Computed values

Task: estimate the HSE06 on r2SCAN geometries result for a Zn atom (neighbours O at 1.93, 1.97 and 1.98 Å; nearest metal Ga at 2.93 Å; 1.94 Å from the defect) at an O vacancy (charge +1; the missing O was bonded to 1 In and 2 Zn; nearest metals Zn at 1.9 Å, Zn at 2.0 Å, In at 2.7 Å, Ga at 3.6 Å and Zn at 3.6 Å) in a-InGaZnO4 (cooling rate 270 K/ps) (remark: not checked against measurements; a learned potential made the glass; the isotropic part lacks core polarization; this form is never the stable one in HSE06).
Answer: isotropic HFCC of ⁶⁷Zn 257 MHz, smallest-magnitude ⁶⁷Zn A-tensor principal component 248 MHz, intermediate-magnitude principal value of the ⁶⁷Zn hyperfine tensor 249 MHz and ⁶⁷Zn hyperfine coupling A_zz (largest-magnitude principal value) 273 MHz